First-principles data

When the surface reaction CHNH$_2$_ads → NH$_2$_ads + CH_ads at the Al/Sc-terminated (111) surface of Al$_3$Sc is calculated with r²SCAN+rVV10//rev-vdW-DF2 (remark: not checked against measurements), the reaction energy with each species adsorbed separately is -0.54 eV.